Calculations on a sheet of ZrHf$_3$S$_4$Se$_4$ (space group P3m1) (2-layer slab) with DFT (PBE) yield an electron affinity of 5.20 eV.
Calculations on the (11$\bar{2}$0) surface of CrAuO$_2$ (space group R$\bar{3}$m) (9.1 Å thick layer) with vdW-DF-C09 yield an electron affinity of 4.25 eV.